Simulation summary

half-Heusler ScPtSb (space group No. 216) by DFT-r2SCAN => reflectivity at 58.4 nm (TDDFT) 3.6 %, reflectivity at 30.4 nm (TDDFT) 1.66 %, attenuation length at a wavelength of 58.4 nm from time-dependent DFT 21.0 nm, attenuation length at a wavelength of 30.4 nm from time-dependent DFT 10.5 nm